- surface-hydroxylated hexagonal La2O3(0001) with a rearranged, OH-bearing structure, after replacement of 2.5 × 10¹⁴ OH/cm² with Br, reaction OH(surface) + 1/2 Br2(g) → Br(surface) + 1/2 O2(g) + 1/2 H2(g), 1.20 nm^2 surface supercell: rev-vdW-DF2//r2SCAN+rVV10 (remark: not checked against measurements; a rebuilt layer, which a real surface needn't reach) mean ΔE_rxn from zero up to this coverage 0.77 eV
- ordered AlSb0.75As0.25 (space group P-43m), chromium dopant on an aluminum site, chemically ordered alloy: r2SCAN+rVV10 with HSE06 band edges (remark: this method missed its lab check on levels) ZPL for capture of a valence-band hole (initial charge state -1) 0.96 eV, E_rel (h⁺ capture at q = -1) 0.09 eV, emission linewidth at room temperature for hole capture by the -1 charge state 0.16 eV
- amorphous ternary oxide containing gallium and zinc in a mole ratio of 2 to 1, Zn atom (bonded to 4 O at 1.94 to 2.10 Å), no defects, quench #5: r2SCAN with semicore states (remark: such values missed their lab check; a learned potential made the glass) ⁶⁷Zn NMR quadrupolar coupling parameter C_Q 35.8 MHz
- reaction H2* → 2 H* on Si-terminated PtSi(011) (axes b < a < c) precovered with 5.1 H per nm², cell cross-section 1.58 nm^2: rev-vdW-DF2 (remark: this method missed its lab check on clean surfaces' barriers) activation energy from the adsorbed reactant 0.73 eV, E_a of the reverse step, with the products adsorbed apart as the reference 0.55 eV, apparent activation energy relative to the gas-phase reactant 0.66 eV, ΔE_TS relative to the clean surface (gas-phase reference for both) 0.29 eV
- interstitial H in non-crystalline In-W oxide of metal ratio In:W = 14:1: HSE06 (relaxed in HSE06) (remark: a learned potential made the glass; not checked against measurements) SD over sites of the lowest one-hop proton transfer barrier to another O, charge state +1 0.23 eV
- bare Ta(110), reacted RuO4 (split into ORu (on Ta) and 3 × O (on Ta)), coverage 0.81 per nm²: r2SCAN on r2SCAN+rVV10 geometries (remark: other products may be lower) work function of the adsorbate-covered surface 4.44 eV
- aqueous conversion of [ReO3(C4H5O6)(H2O)] (distorted octahedral, singlet, ligand bound by 1 alcohol O and 1 carboxyl O, protonated at alcohol O and carboxyl O ×2) to [ReO3(C4H5O6)] (trigonal bipyramidal, singlet, ligand bound by 1 alcohol O and 1 alcohol OH, protonated at carboxyl O ×2 and coordinated alcohol O), balanced by liquid water; ligand, in any protonation state: L-tartrate: r2SCAN-D4/SMD//B3LYP-D4 with no outer waters (remark: not checked against measurements) standard ΔG at 25 °C 0.2 kJ/mol
- single In atom adsorbed at a close-packed step of Pt(100): transition-state theory on RPBE with r2SCAN+rVV10's prefactor (remark: the same calculation in r2SCAN+rVV10 missed its lab check on barriers) rate constant k(25 °C) per path for terrace hops 190000 s⁻¹, rate constant k(100 °C) per path for terrace hops 5.6e+06 s⁻¹, rate constant k(250 °C) per path for terrace hops 2.7e+08 s⁻¹, rate constant k(400 °C) per path for terrace hops 2.3e+09 s⁻¹